Formula & Space group & Case & Functional & Remark & Result \\
\hline
Li2NbOsO6 & No. 148 & point defect Bi(Nb), 1/4 substitution & DFT-PBEsol & doubtful & total spin moment m_s of the cell 2.626 μ_B; largest atomic spin magnetic moment 0.539 μ_B \\
Si2GeN4 & P21/m & S substituting for N (site 2 of 4), 1 in 16 & DFT-PBEsol & doubtful: the moment doesn't fit the electron count, so bands are partly filled on this k-mesh & total spin moment m_s of the cell 0.833 μ_B; largest atomic spin magnetic moment 0.072 μ_B \\
BaSrZrRuO6 & No. 47 & - & DFT (LDA) & doubtful: it includes the strain energy of another functional's geometry & mixing enthalpy with respect to P4/mmm Sr2ZrRuO6 and P4/mmm Ba2ZrRuO6 0.532 meV/atom \\
maslovite (PtBiTe) & - & (001)-oriented surface, film 13.5 angstroms in thickness & DFT-PBE & - & E_vac − E_F 4.29 eV \\